1. InHf5N4 (space group C2/m): r²SCAN mean distance from Hf to its 3 nearest neighbours 2.262 Å